Simulation summary

formula, symmetry, system, method, remark, result
Nb4NiAs, P4/mcc, -, r²SCAN, -, D(E) averaged from about 0.4 eV below to about 0.4 eV above EF 0.804 states/eV per atom
Sc4Rh2PtGa, R-3m, -, r2SCAN+SOC, -, D(E) averaged from about 0.4 eV below to about 0.4 eV above EF 0.498 states/eV per atom
ruthenium(IV) oxide, P42/mnm, "arsenic dopant on a ruthenium site, 1 in 8", vdW-DF2, -, D(E) averaged from about 0.4 eV below to about 0.4 eV above EF 0.614 states/eV per atom
Ca2Ga7Ge, P-4m2, -, HSE, -, D(E) averaged from about 0.4 eV below to about 0.4 eV above EF 0.216 states/eV per atom
Ni5O8, C2/m, -, PBEsol+SOC, not the ground state, D(E) averaged from about 0.4 eV below to about 0.4 eV above EF 0.400 states/eV per atom; highest spin magnetic moment among all atomic sites 1.312 μ_B; maximum on-site orbital magnetic moment (absolute value) 0.136 μ_B
AlB2-type tantalum diboride, P6/mmm, "antimony dopant on a tantalum site, 12.5% Sb", HSE, -, D(E) averaged from about 0.4 eV below to about 0.4 eV above EF 0.278 states/eV per atom
Y2Cu3InGa4, P-4m2, "neutral Cu interstitial, 30-atom cell", HSE, -, D(E) averaged from about 0.4 eV below to about 0.4 eV above EF 0.274 states/eV per atom
YV4Fe8, I4/mmm, -, MS-PBEl, doubtful, D(E) averaged from about 0.4 eV below to about 0.4 eV above EF 0.861 states/eV per atom; degree of spin polarisation around EF -0.28 %; highest spin magnetic moment among all atomic sites 1.860 μ_B